DFT results

3C-SiC (F-43m), Al on Si's site next to B on C's site, 3C polytype, charge -1, spin 1/2, about C3v symmetry, nucleus: Si with 3 C at 1.89 to 1.91 Å and 1 B at 1.91 Å, 1.91 Å from the atom with the most spin, mean of 3 alike
functional: DD-PBE0 on HSE06 geometries
atomic spin population (Voronoi partitioning): 0.017 electrons

HfO$_2$ (Pca2$_1$, #29), defect pair of an O self-interstitial and a Ti-on-Hf substitution, charge +1, spin 1/2, about C1 symmetry, nucleus: Ti with 8 O at 1.91 to 2.70 Å, part of the defect, 2.16 Å from the atom with the most spin
functional: DD-PBE0 on HSE06 geometries
remark: this charge is never the stable one; the electron may be partly the host's own
atomic spin population (Voronoi partitioning): -0.012 electrons

ordered Hf$_{0.5}$Zr$_{0.5}$O$_2$ (Pc, #7), defect pair of a Si-on-Hf substitution and a Si-on-Hf substitution, polar orthorhombic phase, Hf and Zr in alternate (001) planes, charge -1, spin 1/2, about C1 symmetry, nucleus: Si with 4 O at 1.66 to 1.70 Å, part of the defect, 3.55 Å from the atom with the most spin
functional: PBEsol on HSE06 geometries
remark: this charge is never the stable one
atomic spin population (Voronoi partitioning): 0.001 electrons